Calculated properties

Q: What does optB88-vdW//rev-vdW-DF2 give for Al(CH$_3$)(ads) on CoAl(110), mixed Al–Co termination (0.91 nm² cell) (remark: not checked against measurements; a forced packing, past saturation)?
A: The average formation energy per adsorbate with respect to solid Al, CH$_4$ gas and H$_2$ gas, 9.9 adsorbates/nm² is -0.46 eV.

Task: estimate the optB88-vdW//rev-vdW-DF2 result for the reaction Mo((CH3)3CN)2(N(CH3)2)2(g) + 2 BH3(g) → Mo(s) + 2 BH2N(CH3)2(g) + 8/3 CH3CHCH2(g) + 2 H2(g) + N2(g) (remark: this method missed its lab check, putting depositions too far uphill).
Answer: reaction energy (electronic) -0.70 eV, reaction free energy at 200 °C with each gas at 1 bar -4.38 eV, reaction free energy at 300 °C with each gas at 1 bar -5.07 eV and reaction free energy at 400 °C with each gas at 1 bar -5.75 eV

Q: What does ωB97M-V//ωB97X-D3(BJ) give for gas-phase FeF$_2$(CO) fragmenting into FeF(CO) and atomic fluorine (remark: not checked against measurements)?
A: The bond dissociation energy (BDE) at 0 K is 5.01 eV.

Task: estimate the r2SCAN with semicore states result for an O atom (bonded to 2 Ga and 1 Zn at 1.82 to 1.93 Å) in amorphous GaZnO_x (Ga/Zn = 1/1) (defect-free, quenched sample 1) (remark: such values missed their lab check; a learned potential made the glass).
Answer: ¹⁷O quadrupolar coupling constant C_Q 5.46 MHz

Q: What does LDA on rescaled PBEsol geometries give for a (553) slab of Cu (space group Fm-3m, #225) (unreconstructed, vicinal to (111)) (remark: not checked against measurements)?
A: The surface energy σ is 1.95 J m⁻².
Experiment gives Cu (Fm-3m) a mean surface energy of 1.72 J/m² (at melting point).

Q: What does DFT (r2SCAN) give for an O atom (bonded to 3 In; 3.09 Å from the defect) at an O vacancy (charge 0; the missing O was bonded to 4 In; nearest metals In at 1.6 Å, In at 1.8 Å, In at 2.2 Å, In at 2.5 Å and In at 3.6 Å) in non-crystalline In$_2$O$_3$ (remark: not checked against measurements; a learned potential made the glass; with the core hole its sign may differ)?
A: The initial-state ΔBE(O 1s) vs. the O mean in the defect-free film is -0.49 eV and the initial-state O 1s core-level binding energy shift relative to the same atom in the defect-free structure is 0.22 eV.

Q: What does HSE06 on r2SCAN geometries give for a Ga atom (bonded to 4 O at 1.82 to 1.86 Å) in amorphous InGaZnO4 of low density (5.24 g/cm³) (defect-free, quenched sample 2) (remark: such values missed their lab check; a learned potential made the glass)?
A: The nuclear quadrupole coupling constant C_Q of ⁷¹Ga is 9.1 MHz.

Task: estimate the ωB97X-D3(BJ) result for the gas-phase insertion transition state [SiH$_2$Cl$_2$···SiCl$_2$]‡ leading to SiH$_2$ClSiCl$_3$ (singlet path).
Answer: imag. freq. (abs. value) 193 1/cm and Hirshfeld charge of the first reactant fragment -0.01 e

Task: estimate the ωB97M(2)//PBE0-D3(BJ) result for the gas-phase reaction WBr6 + SiH4 → WHBr5 + SiH3Br (remark: not checked against measurements).
Answer: heat of reaction at 298 K (ΔH, negative if exothermic) -18.2 kJ/mol

Q: What does r2SCAN ΔSCF on r2SCAN+rVV10 geometries give for a Cl atom (bonded to Ti of the surface) of the adsorbed product of the step MoO2Cl2 → MoO2Cl* + Cl* on bare rutile TiO2(110) (coverage 0.87 per nm²) (remark: not checked against measurements; the product may have lower forms)?
A: The Cl 2p3/2 core-level shift with respect to Mo-bound Cl in gaseous MoO$_2$Cl$_2$ is -2.60 eV, the initial-state part of BE(Cl 2p3/2) − BE(2p3/2 of Mo-bonded Cl in MoO$_2$Cl$_2$ gas) is -0.91 eV and the screening term in ΔE$_B$(Cl 2p3/2) relative to Mo-bound Cl in MoO$_2$Cl$_2$(g) is -1.69 eV.

Q: What does ωB97M-V//ωB97X-D3(BJ) give for the gas-phase dissociative electron attachment e⁻ + SiCl2(SH) → SiCl(SH) + Cl⁻ (remark: not checked against measurements)?
A: The 0 K thermochemical threshold energy is -0.88 eV.

Q: What does HSE06 + Boltzmann transport with a constant mean free path give for the La-Mg-Cu compound LaMgCu$_2$ (space group P6$_3$/mmc, #194) (r2SCAN structure) (remark: the same calculation in r2SCAN missed its lab check; so anisotropic that a polycrystal's value can lie far from the mean)?
A: The Hall carrier density at 295 K from the absolute value of the average Hall coefficient is 4.59 ×10²² cm⁻³ and the Hall-effect mobility at 295 K per nm of carrier mean free path is 1.04 cm2/V·s.

Task: estimate the rev-vdW-DF2 result for supported Pt_5 cluster on bare β-phase Si$_3$N$_4$(0001) (unreacted with the surface) (remark: the same calculation in r2SCAN+rVV10 missed its lab check; the surface is metastable, as it has a lower form).
Answer: energy of the heaped or upright form less the flat-lying form 0.91 eV

Q: What does r2SCAN+rVV10 give for the reaction Si-O + HCl → Si-Cl + H-O of one molecule with one Si-O bond in amorphous SiO2 (at one 1.63 Å bond picked for a low transition state, with the attacked Si bonded to 4 O, and the leaving O to 2 Si at an angle of 122° to the bond) (remark: not checked against measurements; a learned potential made the glass)?
A: The energy of the molecular precursor state relative to the gas-phase molecule plus the empty glass is -0.47 eV.

Q: What does r2SCAN+rVV10 give for the etch step (*Si)2(*SiH)Si(OH) + H2O(g) → (*Si)2Si(OH)2 + *SiH2 (H2O breaking the Si-Si dimer bond) on one-OH-one-H-per-dimer Si(100)-(2×1) with all OH on the same side of the row (1.18 nm² cell)?
A: The zero-point vibrational energy correction to the barrier from the adsorbed state is -0.05 eV, the zero-point contribution to the energy of the transition state above the separated reactants is 0.06 eV, the ZPE correction to E$_{ads}$ before reaction is 0.11 eV and the ZPVE correction to ΔE$_{rxn}$ (product relative to separated reactants) is 0.01 eV.

Q: What does transition-state theory on r2SCAN+rVV10 give for tetrakis(tert-butoxo)hafnium adsorbed on bare Ru(0001) slab (1.57 nm² cell)?
A: The Arrhenius E$_{des}$ for intact molecular desorption at 250 °C is 2.95 eV, the log10 of the frequency factor for molecular desorption in s⁻¹ at 250 °C is 22.7, the log10[k$_{des}$,mol (s⁻¹)] at 150 °C is -12.5, the log10[k$_{des}$,mol (s⁻¹)] at 250 °C is -5.8, the log10[k$_{des}$,mol (s⁻¹)] at 350 °C is -1.2 and the log10[k$_{des}$,mol (s⁻¹)] at 450 °C is 2.0.

Q: What does rev-vdW-DF2 give for RhCl3 adsorbed on the Rh (111) facet (remark: this method missed its lab check; some starts fell apart, so it may be short-lived)?
A: The E$_{ads}$ (negative if bound) is -4.92 eV and the formation energy relative to Rh(s), HCl(g) and H$_2$(g) is -2.27 eV.

Task: estimate the ωB97M-V/C-PCM//B3LYP-D4 with no outer waters result for the aqueous equilibrium [WO2(OH)2(H2O)2] + H3PO4 ⇌ [WO2(H2PO4)(OH)(H2O)2] + H2O (ligand, in any protonation state: phosphate) (remark: not checked against measurements, and ωB97M-V/SMD's mean absolute error on binding constants is 8.1 log units).
Answer: logarithmic equilibrium constant log K at 25 °C 2.6

Task: estimate the RPBE result for the B–vacancy complex in Co (space group Fm-3m, #225) (ferromagnetic, B next to 12 Co) (remark: rough, from a coarse k-mesh).
Answer: defect relaxation volume -6.9 Å³

Q: What does B2GP-PLYP-D3(BJ)//ωB97X-D3(BJ) give for gaseous Cu(vtms) (name: (vinyltrimethylsilane)copper) (remark: not checked against measurements)?
A: The IP_vert is 5.90 eV, the adiabatic IE with rearrangement upon ionization is 5.39 eV, the EA_v is 0.31 eV, the EA_ad (anion is a loosely bound fragment complex) is 0.93 eV and the VDE of the anion (dissociated into weakly bound fragments) is 1.27 eV.

Task: estimate the RPBE//rev-vdW-DF2 result for CH(ads) on Al$_3$Sc(111), mixed Al–Sc termination (1.16 nm² cell) (remark: not checked against measurements).
Answer: average formation energy per adsorbate at a coverage of 0.9 nm⁻², relative to gas-phase CH$_4$ and H$_2$ 1.71 eV and average formation energy per adsorbate at a coverage of 3.4 nm⁻², relative to gas-phase CH$_4$ and H$_2$ 1.52 eV

Task: estimate the r2SCAN on r2SCAN+rVV10 geometries result for a free-standing (100) film of 8 cation layers cut from tetragonal (P42/nmc) HfO2 (indexed on a 3.6 × 3.6 × 5.2 Å cell, with 1 × (O replaced by 2 Cl) on each face per 37 Å² cell) (remark: not checked against measurements; it may have no barrier to the lower form; only metastable).
Answer: surface energy σ (mean of both faces, relative to the crystal and free HCl and H2O at 0 K) 0.56 J m⁻², E$_{form}$ referenced to monoclinic P21/c bulk and free molecular HCl and H$_2$O at 0 K 309.5 meV per cation and vacuum-level difference ΔE$_{vac}$ between the two sides (absolute value) 0.00 eV

Q: What does DFT (r2SCAN) give for a Ga atom (bonded to 6 O; to 5 O without the defect; 3.68 Å from the defect) at an O vacancy (charge +2; the missing O was bonded to 3 Ga; nearest metals Ga at 1.7 Å, Ga at 2.0 Å, Ga at 2.0 Å, Ga at 3.0 Å and Ga at 3.5 Å) in non-crystalline Ga$_2$O$_3$ (remark: not checked against measurements; a learned potential made the glass; includes a lasting rearrangement of the glass; without the cell's charged background, about 0.2 eV higher per unit of positive charge; with the core hole its sign may differ)?
A: The initial-state ΔBE(Ga 1s) vs. the Ga mean in the defect-free film is 0.01 eV and the initial-state Ga 1s core-level binding energy shift relative to the same atom in the defect-free structure is 0.21 eV.

Task: estimate the PBEsol + Boltzmann transport with a constant mean free path result for orthorhombic PtBi$_2$ (r2SCAN structure, axes a < b < c) (remark: the same calculation in r2SCAN missed its lab check; without dispersion, so weakly bound layers or chains may lie too far apart).
Answer: Hall carrier density at 295 K from the absolute value of the average Hall coefficient 1.45 ×10²² cm⁻³ and Hall-effect mobility at 295 K per nm of carrier mean free path 1.18 cm2/V·s